Simulation summary

Crystal & Space group & Functional & Result \\
\hline
RbK2YF6 & P21/c & r2SCAN & d$_{NN}$(Y–F) 2.16 Å; d$_{NN}$(K–F) 2.62 Å; d$_{NN}$(Rb–F) 2.67 Å \\
Sc4AuZnGa2 & R-3m & r2SCAN & mean imaginary part of the interband dielectric function from 800 to 2500 nm 25 \\
AcHCl$_{2}$ & P2$_{1}$/m, #11 & r2SCAN & average volume per atom 24 Å³/atom \\
ZnVO(PO4) & C2/c & r²SCAN+U & d$_{NN}$(P–O) 1.53 Å; d$_{NN}$(Zn–O) 1.84 Å; d$_{NN}$(V–O) 1.90 Å \\
IrBa$_{4}$I$_{2}$Br & P2/m, #10 & r²SCAN+rVV10 & ρλ figure of merit along the worst transport axis 195 ×10⁻¹⁶ Ω m² \\
MoPr$_{2}$B$_{2}$O$_{9}$ & P$\bar{1}$, #2 & r2SCAN & 24 component of the elastic stiffness tensor in Voigt notation -19.5 GPa; 25 component of the elastic stiffness tensor in Voigt notation 4.7 GPa; 26 component of the elastic stiffness tensor in Voigt notation -18.8 GPa; 34 component of the elastic stiffness tensor in Voigt notation 0.5 GPa; 35 component of the elastic stiffness tensor in Voigt notation -0.9 GPa; 36 component of the elastic stiffness tensor in Voigt notation -8.5 GPa \\
OsSr$_{2}$CsO$_{5}$ & Immm, #71 & HSE06 & calculated smallest direct band-gap energy E$_{g}$,dir 2.66 eV \\
Cd2ZnPuO6 & R3 & r2SCAN & conduction-band density-of-states effective mass 30 mₑ; effective density of states at the conduction band edge at 300 K 4.2e+21 cm⁻³; energy offset of the next same-spin conduction band 0.00 eV; valence-band hole effective mass 4.6 mₑ; hole density-of-states effective mass 8.6 mₑ; effective density of states in the valence band at 300 K 6.3e+20 cm⁻³ \\
Sn$_{8}$RhCa$_{2}$ & P4/mmm, #123 & r2SCAN & formation energy per atom -0.3 eV per atom \\
Sr2RhPd3Sn4 & P-4m2 & r2SCAN & width of the photon-energy range with hyperbolic dispersion 0.00 eV; mean imaginary part of the interband dielectric function from 800 to 2500 nm 35 \\
(C$_{2}$H$_{6}$OS)(CH$_{2}$Cl$_{2}$) & P$\bar{1}$, #2 & r²SCAN+rVV10 & 44 component of the elastic stiffness tensor in Voigt notation 4.2 GPa; 55 component of the elastic stiffness tensor in Voigt notation 7.9 GPa; 66 component of the elastic stiffness tensor in Voigt notation 5.8 GPa; 14 component of the elastic stiffness tensor in Voigt notation 1.2 GPa; 15 component of the elastic stiffness tensor in Voigt notation 0.8 GPa; 16 component of the elastic stiffness tensor in Voigt notation 0.1 GPa \\
PtSeCl & P42/mmc & r2SCAN & real dielectric function ε$_{1}$(633 nm) 2.5; imaginary permittivity ε″ at 633 nm 0.58 \\
RuTi$_{2}$Hf & P4/mmm, #123 & r2SCAN & Hf-5d N(E$_{F}$) per eV per Hf atom 0.84; Ti-3d N(E$_{F}$) per eV per Ti atom 1.05; Ru-4d N(E$_{F}$) per eV per Ru atom 0.27 \\
MoGaCa$_{2}$O$_{6}$ & P2$_{1}$/c, #14 & r²SCAN+U shifted to the HSE06 gap & calculated blueshift of the absorption onset from the bandgap 0.13 eV; photon energy at which the direct absorption coefficient reaches 10 μm⁻¹ 2.21 eV; α$_{dir}$(589 nm) 6.3 per μm; ideal solar conversion efficiency of a 0.5 micron thick PV cell without phonon-assisted absorption 15.7 % \\
VMgCs$_{2}$F$_{6}$ & Fm$\bar{3}$m, #225 & r²SCAN+U & average volume per atom 15 Å³/atom \\
Pt$_{3}$Rh$_{3}$Mn$_{2}$ & Pmmm, #47 & r2SCAN & average QTAIM atomic volume of Mn 9.6 Å3; average QTAIM atomic volume of Rh 14.8 Å3; average QTAIM atomic volume of Pt 17.0 Å3 \\